Calculated properties

Compound	Case	Method	Remark	Initial-state chemical shift of the O 1s binding energy from its mean in the defect-free film [eV]	O 1s binding energy shift without final-state effects, relative to the same atom in the absence of the defect [eV]
amorphous InGaZnO4	O atom (bonded to 1 In and 3 Zn; 2.56 Å from the defect) at an O vacancy (charge +2; the missing O was bonded to 3 In and 1 Zn; nearest metals In at 2.2 Å, Zn at 2.3 Å, In at 2.4 Å, In at 2.6 Å and Ga at 3.1 Å)	r2SCAN	not checked against measurements; a learned potential made the glass; without the cell's charged background, about 0.2 eV higher per unit of positive charge; with the core hole its sign may differ	0.58	0.66
amorphous phase of In-Ga-Zn-O with 3:1:2 cation stoichiometry	O atom (bonded to 2 In and 1 Zn; 3.01 Å from the defect) at an O vacancy holding two H (charge +2; as one H on metal and a hydroxyl; the missing O was bonded to 2 In, 1 Ga and 1 Zn; nearest metals In at 2.0 Å, In at 2.2 Å, Ga at 2.2 Å, Zn at 2.9 Å and Ga at 3.4 Å)	r2SCAN	not checked against measurements; a learned potential made the glass; without the cell's charged background, about 0.2 eV higher per unit of positive charge; with the core hole its sign may differ	-0.44	0.23
amorphous GaZnO_x (Ga/Zn = 2/1)	O atom (bonded to 1 Ga and 3 Zn; 3.87 Å from the defect) at an O vacancy holding two H (charge +2; as one H on metal and a hydroxyl; the missing O was bonded to 3 Ga; nearest metals Ga at 1.6 Å, Ga at 2.0 Å, Ga at 2.7 Å, Ga at 3.4 Å and Ga at 3.4 Å)	r2SCAN	not checked against measurements; a learned potential made the glass; includes a lasting rearrangement of the glass; without the cell's charged background, about 0.2 eV higher per unit of positive charge; with the core hole its sign may differ	0.35	0.00
amorphous phase of In-Ga-Zn-O with 4:1:1 cation stoichiometry	O atom (bonded to 3 In and 1 Zn; to 2 In and 1 Zn without the defect; 3.03 Å from the defect) at an O vacancy (charge +2; the missing O was bonded to 3 In and 1 Zn; nearest metals In at 2.4 Å, In at 2.6 Å, Zn at 2.6 Å, In at 2.7 Å and In at 3.3 Å)	r2SCAN	not checked against measurements; a learned potential made the glass; without the cell's charged background, about 0.2 eV higher per unit of positive charge; with the core hole its sign may differ	0.05	0.50
amorphous phase of In-Ga-Zn-O with 5:1:6 cation stoichiometry	O atom (bonded to 1 Ga and 3 Zn; 3.43 Å from the defect) at an O vacancy holding one H (charge +1; as H on metal; the missing O was bonded to 2 In and 2 Zn; nearest metals Zn at 2.0 Å, In at 2.2 Å, Zn at 2.2 Å, In at 2.3 Å and Ga at 3.7 Å)	r2SCAN	not checked against measurements; a learned potential made the glass; without the cell's charged background, about 0.2 eV higher per unit of positive charge; with the core hole its sign may differ	0.08	-0.07
amorphous InZnO_x (In/Zn = 1/5)	O atom (of a hydroxyl; neighbours Zn at 2.01 Å (which has 4 O), Zn at 2.03 Å (4 O), Zn at 2.10 Å (4 O); H at 0.977 Å; 0.98 Å from the defect) at interstitial H (charge -1; as a hydroxyl; nearest metals In at 2.3 Å, Zn at 2.4 Å, Zn at 2.5 Å, Zn at 2.5 Å and Zn at 2.6 Å)	r2SCAN	not checked against measurements; a learned potential made the glass; metals trap two of the electrons, and in HSE06 such forms are almost never as stable as charge +1; without the cell's charged background, about 0.2 eV higher per unit of positive charge; with the core hole its sign may differ	0.99	0.69
amorphous In-Zn oxide (In:Zn = 1:2)	O atom (bonded to 2 In and 1 Zn; 3.57 Å from the defect) at an O vacancy holding one H (charge +1; as H on metal; the missing O was bonded to 2 In and 2 Zn; nearest metals Zn at 1.9 Å, In at 2.1 Å, In at 2.3 Å, Zn at 2.9 Å and Zn at 3.5 Å)	r2SCAN	not checked against measurements; a learned potential made the glass; without the cell's charged background, about 0.2 eV higher per unit of positive charge; with the core hole its sign may differ	-0.24	0.10
amorphous In-Ga-Zn oxide (In:Ga:Zn = 1:2:1)	O atom (bonded to 2 Ga; to 3 Ga without the defect; 3.10 Å from the defect) at an O vacancy (charge +2; the missing O was bonded to 2 Ga and 1 Zn; nearest metals Zn at 2.1 Å, Ga at 2.7 Å, Ga at 2.9 Å, Ga at 3.3 Å and Ga at 3.3 Å)	r2SCAN	not checked against measurements; a learned potential made the glass; includes a lasting rearrangement of the glass; without the cell's charged background, about 0.2 eV higher per unit of positive charge; with the core hole its sign may differ	0.14	0.36